DFT results

SnPb7Se3Te5 (P1), Sb incorporated on the Pb sublattice (SbPb) (site 2 of 7), 1 in 14 / HSE06 / calculated widest gap near the Fermi level 0.474 eV / calculated gap between filled and empty levels 0.000 eV
Pd13Si2 (P-1) / MACE-MPA-0 (machine-learned potential) / formation energy -0.30 eV/atom
Ba3O (Cmme) / SevenNet-0 (machine-learned potential) (remark: doubtful: it relaxed to a cell whose proportions differ from the given one's by over 8%; without LO-TO splitting) / highest zone-center phonon 381 cm-1
magnetite (Fe3O4) (Fd-3m), P substituting for O, 3.12% P / PBEsol / density of states within about 0.4 eV of the Fermi level 0.806 states/eV per atom / spin polarisation near the Fermi level -64.51 % / net spin moment of the cell 72.97 μB / largest spin moment on one atom 3.704 μB
V2Se3SN6Cl4 (P1) / r²SCAN+D3(BJ) / volume 18.9 Å³/atom
Mn4NbP2 (P42/mnm) / PBEsol / elastic constant C33 478.7 GPa / elastic constant C44 152.6 GPa / Poisson's ratio (Hill average) 0.294 / longitudinal speed of sound in a polycrystal 7.645 km/s / transverse speed of sound in a polycrystal 4.126 km/s / elastic Debye temperature 607.1 K
VNbB (I4/mmm) / r2SCAN / volume 12.0 Å³/atom
Ga2In3P4Sb(11-20) surface (R3m), 6.2 Å film / PBEsol+D3 (remark: doubtful: it includes the strain energy of another functional's geometry) / surface energy 0.75 J/m2
Rh3BSn(101) surface (P4/mbm), 10.2 Å film / r²SCAN+SOC / work function 4.38 eV
Pt3BaAs (C2/c) / BEEF-vdW / density of states within about 0.4 eV of the Fermi level 0.470 states/eV per atom
SnTi2N(11-20) surface (R3m), 7.7 Å film / PBEsol / density of states within about 0.2 eV of the Fermi level 0.653 states/eV per atom
Pb7Se6Te (R-3m), neutral Se-on-Pb antisite (site 3 of 4), 42-atom cell / LDA (remark: doubtful: the moment doesn't fit the electron count, so bands are partly filled on this k-mesh) / net spin moment of the cell 1.262 μB / largest spin moment on one atom 0.507 μB
Rb2MnHgCl6 (Fm-3m), (100) surface, 7.2 Å film / LDA (remark: not the ground state; doubtful: the run may have ended in a false, metastable or unconverged electronic or spin state) / ionization potential 6.13 eV
CuNiCo2(11-20) surface (R3m), 7.4 Å film / PBEsol / density of states within about 0.2 eV of the Fermi level 0.986 states/eV per atom / spin polarisation near the Fermi level -63.10 % / largest spin moment on one atom 1.900 μB
NbRu3Ni2Al4 (Amm2), (010) surface, 8.4 Å film / HISS / calculated band gap 0.00 eV
Cs4TeHI (I4mm), neutral Cs vacancy (VCs) (next to 1 H), 35-atom cell / r2SCAN / net spin moment of the cell 1 μB / largest spin moment on one atom 0.214 μB
Ba2HgO2Br2 (C2/m) / HSE06 / calculated band gap 4.92 eV
CdHgZn6Se8 (P-42m) / HSE06 / calculated widest gap near the Fermi level 1.829 eV / calculated gap between filled and empty levels 1.829 eV
trilithium niobate (I-43m), Pb incorporated on the Li sublattice (PbLi), 1 in 12 / HSE06 (remark: doubtful: it includes the strain energy of another functional's geometry) / substitution energy 6.29 eV
Ir6Ti6Zr5Y (P-1), close pair / HSE06 (remark: doubtful: it includes the strain energy of another functional's geometry) / interaction energy of the pair (negative for attraction) -0.068 eV
Ba2Mg4Sn3Ge (P-4m2) / r²SCAN+rVV10 / density of states within about 0.4 eV of the Fermi level 0.272 states/eV per atom
ThSi2-type yttrium disilicide / HSE06 / density of states within about 0.2 eV of the Fermi level 0.368 states/eV per atom
AlAg2Te3(010) surface (Cc), 13.3 Å film / r²SCAN+SOC (remark: doubtful: it includes the strain energy of another functional's geometry) / surface energy 0.36 J/m2
HfAgKF6 (P312) / HSE03 / calculated widest gap near the Fermi level 5.031 eV / calculated gap between filled and empty levels 5.031 eV